Task: estimate the r²SCAN result for warwickite MgGaO₄B.
Answer: electron Fröhlich parameter αe 1.93, binding energy of the electron polaron 151 meV, electron-polaron mass m_pol 0.62 mₑ, hole–LO-phonon Fröhlich coupling αh 5.06, polaron binding energy for holes 411 meV and average LO phonon energy 76 meV

Task: estimate the r²SCAN result for glauberite (sodium calcium sulfate).
Answer: electron Fröhlich parameter αe 3.70, binding energy of the electron polaron 187 meV, electron-polaron mass m_pol 1.2 mₑ, hole–LO-phonon Fröhlich coupling αh 13.8 and average LO phonon energy 48 meV

Q: What does r²SCAN give for dehydrated K-natrolite (Al₂K₂Si₃O₁₀)?
A: The electron Fröhlich parameter αe is 5.40, the binding energy of the electron polaron is 198 meV, the electron-polaron mass m_pol is 2.4 mₑ, the hole–LO-phonon Fröhlich coupling αh is 14.0 and the average LO phonon energy is 34 meV.

Task: estimate the r2SCAN+U result for WAlO₄ (C2/m, no. 12).
Answer: electron Fröhlich parameter αe 3.82, binding energy of the electron polaron 331 meV, electron-polaron mass m_pol 11 mₑ and average LO phonon energy 83 meV

Q: What does r²SCAN give for RhScLa₂O₆ (P2₁/c, no. 14)?
A: The electron Fröhlich parameter αe is 2.34, the binding energy of the electron polaron is 143 meV and the average LO phonon energy is 59 meV.

Q: What does r²SCAN give for ScSr₂SbO₆ (C2/m, no. 12)?
A: The electron Fröhlich parameter αe is 2.37, the binding energy of the electron polaron is 161 meV, the electron-polaron mass m_pol is 0.97 mₑ and the average LO phonon energy is 66 meV.

Q: What does r2SCAN+rVV10 and r2SCAN give for C₃H₉Cl₃GaOP (Cc, no. 9)?
A: The electron Fröhlich parameter αe is 2.78, the binding energy of the electron polaron is 77 meV, the electron-polaron mass m_pol is 1.3 mₑ, the hole–LO-phonon Fröhlich coupling αh is 7.60 and the average LO phonon energy is 27 meV.

Task: estimate the r²SCAN result for SrVO₆P (P2₁/c, no. 14).
Answer: electron Fröhlich parameter αe 11.0, hole–LO-phonon Fröhlich coupling αh 7.42 and average LO phonon energy 53 meV